According to DFT-r2SCAN, chalcopyrite BeGeN₂ has an ordinary index of refraction no (E ⊥ c) of 2.213 and an index of refraction for c-polarized light of 2.232.

At the r2SCAN+U level, FeSn(PO₄)₂ (#11) (at 300 K) shows a lattice heat conductivity of 5.8 W/(m K), an isotopically pure κph of 5.8 W/(m K), a lattice thermal conductivity at a grain size of 100 nm of 3.6 W/(m K), a lattice contribution to the thermal diffusivity of 2.6 mm²/s, an isochoric heat capacity per unit volume of 2.26 MJ/(m³ K) and a heat-capacity-weighted anharmonic linewidth (% of frequency) of 1.8.